Task: estimate the PBEsol result for Mg3Hg2Se5 [No. 160] (keeping the Cd3Hg2Se5 lattice) (remark: without LO-TO splitting).
Answer: ω_max(Γ) 289 cm^-1